We ran rev-vdW-DF2 on Tl4O3 (No. 11) and found that its conduction-band effective mass is 0.27 mₑ.
When Cs4AgAu3O4 (No. 42) is calculated with DFT-PBEsol, the conduction-band effective mass is 0.32 mₑ.
When HfZr2SSe5 (No. 8) is calculated with PBE+D3(BJ) (remark: doubtful: the gap is so narrow that the bands may be inverted), the conduction-band effective mass is 0.43 mₑ.
When TiGeO4 (No. 65) is calculated with PBE+U, the conduction-band effective mass is 0.53 mₑ.
We ran DFT (LDA) on an atomically thin sheet of β-CdH2O2 (2 layers) and found that its conduction-band effective mass is 0.33 mₑ.
We ran DFT-PBE on an atomically thin sheet of W2S3Se (No. 8) (2 layers) (remark: doubtful) and found that its conduction-band effective mass is 0.46 mₑ.
We ran DFT-r2SCAN on Cd6S3TeSe2 (No. 157) and found that its conduction-band effective mass is 0.12 mₑ.
We ran r2SCAN+rVV10 on an atomically thin sheet of antimony phosphate (SbPO4) (No. 11) (1 layer) and found that its conduction-band effective mass is 2.15 mₑ.
We ran DFT (LDA) on Cd3Zn2S3Se2 (No. 160) and found that its conduction-band effective mass is 0.10 mₑ.
We ran RPBE on Pb3Cd3SeS2Te3 (No. 8) (remark: doubtful) and found that its conduction-band effective mass is 0.19 mₑ.
We ran DFT (LDA) on a sheet of BN (P-6m2) (2 layers) and found that its conduction-band effective mass is 0.50 mₑ.
When Ge3SnSi2N8 (No. 6) is calculated with GLLB-SC, the conduction-band effective mass is 0.31 mₑ.